CH$_{3}$OH_ad on the iridium (111) facet already bearing Cp ligands at a surface density of 1.9 nm⁻², cell cross-section 1.61 nm^2 | optB88-vdW//rev-vdW-DF2 (remark: the same calculation in rev-vdW-DF2 missed its lab check on clean surfaces; the layer has a lower arrangement that the search missed) | adsorption energy (negative values indicate binding): -0.62 eV
α-cristobalite SiO$_{2}$(101) with 4.9 Q3 silanols (single Si-OH) per nm², reaction O-SiH2(NEt2)* + OH → O-SiH2(OH)* + NEt2 (ligand's substitution by a radical; following O-H* + SiH2(NEt2)2 → O-SiH2(NEt2)* + HNEt2; the grafted Si is bonded to one O of the surface), periodic surface cell, 1.63 nm² | rev-vdW-DF2//r2SCAN+rVV10 (remark: not checked against measurements) | reaction energy with both reactants and products at infinite separation: -1.33 eV | energy of the separated products relative to the separated reactants, at the best site found: -1.62 eV | reaction energy from separated reactants to adsorbed products, before desorption: -2.10 eV | ΔE$_{des}$ of the gaseous product: 0.77 eV